DFT results

transition-state theory on optB88-vdW//r2SCAN+rVV10 (no better than guessing on published processes) run on clean W(110) surface versus an a-SiO2 surface with 4.1 OH groups per nm², initial uptake of HfCl4 after the inhibitor trichloro(propyl)silane (100 Pa; a full layer wherever it stays), partial pressure of the precursor: 10 Pa (remark: r2SCAN+rVV10 missed its lab check on sticking probabilities; first steps on ideal surfaces, not a film's selectivity; one patch of a glass that a learned potential made; the slab has a lower form; this approach missed its lab check on selectivity; uptake on W(110) is rough) finished: decadic logarithm of the uptake rate ratio r(W(110))/r(SiO2) at 150 °C = 0.0, decadic logarithm of the uptake rate ratio r(W(110))/r(SiO2) at 250 °C = -0.3